Calculated properties

compound  symmetry  system  theory  result
Pt5Cu4Ge  P4/m  -  r²SCAN  formation enthalpy -0.25 eV per atom
ordered In0.75Ga0.25Bi  I-42m  -  r2SCAN+rVV10  bulk modulus K 40 GPa
SnMoF5  C2/c  -  r2SCAN+U  total magnetic moment per atom 0.00 Bohr magnetons per atom
TiNbAl6  P4/mmm  -  r²SCAN  modulus of rigidity 108 GPa; modulus of elasticity in tension 251 GPa
Tl2Mg3Cl8  R-3m  -  r2SCAN+rVV10  formation enthalpy -1.90 eV per atom
Bi2TiO5  Cmc21  (110) face  r²SCAN  specific surface energy 0.77 J m-2
Ga4SnO8  C2/m  interstitial Al atom  the study of a defect (r2SCAN, against HSE06's band edges)  mid-gap defect formation energy in the most favourable chemical-potential limit 0.02 eV; formation energy of the interstitial with the Fermi level at midgap, referenced to the pure element -4.05 eV
BiZn16Al15O16N16  Cm  -  DD-RSH-CAM with spin-orbit coupling  calculated band gap E_g 3.71 eV
Y10Sn3Te3  P-62m  -  r²SCAN  total magnetic moment per atom 0.19 Bohr magnetons per atom
Ba5SrO6  C2/m  -  r²SCAN  hole polaron level above the VBM 0.85 eV; energy gain upon hole self-trapping 0.25 eV; energy level above the VBM of a hole self-trapped on O 0.85 eV
Ge5Se6  C2/m  (110) face  r²SCAN  work function 4.96 eV
orthorhombic CaZrO3  -  (014) face  r2SCAN+U  specific surface energy 1.44 J m-2